LiMg6Zn2ScO10 (C2/m), temperature: 300
functional: self-consistent phonons (a learned potential corrected by r2SCAN, on DFT's structure as the potential relaxed it when warm)
SCPH lowest static phonon frequency of the superlattice at room temperature with an interatomic potential corrected to the r2SCAN level: 87 cm^-1
static frequency of the softest cell-doubling mode at room temperature (SCPH, r2SCAN-corrected potential): 87 cm^-1
static frequency of the lowest Γ-point optical phonon at room temperature from SCPH with an r2SCAN-corrected potential: 131 cm^-1
SCPH anharmonicity parameter σ at room temperature with quantum nuclear motion, using an interatomic potential corrected to the r2SCAN level: 0.21
SCPH atomic volume at room temperature using an r2SCAN-corrected potential: 9.65 Å³/atom
SCPH phonon free energy at room temperature using a machine-learned potential corrected to r2SCAN: 49.0 meV/atom